Calculated properties

Compound; Symmetry; Theory; Remark; Highest phonon wavenumber at q = 0 (without LO–TO splitting) [1/cm]
RbCsSc₂S₄; P6̄m2; PET-MAD-S 1.6+D3(BJ) (machine-learned potential); without LO-TO splitting; 372